Computed values

* ordered Sc0.5Al0.5N (P4/mmm): DFT-PBEsol lowest zone-center optical phonon frequency (negative if imaginary) 183.2 cm-1
* SrHfRu2Ge2 (Pmn2_1), -1% uniaxial strain along [010]: PET-OMAD-S (machine-learned potential) volume 18.2 Å³/atom
* Sb3B5N8 (P3m1): PBE+D3 density of states within about 0.4 eV of the Fermi energy 0.101 states/eV per atom
* NiCo2Si (Fm-3m): DFT (LDA) magnetic moment per atom 0.32 μ_B/atom